* Si3Ge (P-4m2) with In on 0.521% of the Si sites (1.9×10²⁰ cm⁻³), ordered alloy, periodic array of neutral dopants, site beside 2 Si and 2 Ge, at the undoped r2SCAN lattice, site symmetry mm2: r2SCAN meta-GGA (remark: not checked against measurements; another form is close in energy, and other methods may prefer it) average bond length around In 2.538 angstrom, min. NN distance of In 2.522 angstrom, d_max(In–NN) 2.554 angstrom, In displacement from the substitutional site 0.02 angstrom, average nearest-neighbor distance of the replaced atom in the undoped crystal 2.379 angstrom, direction-averaged linear strain of the lattice at zero stress 0.073 %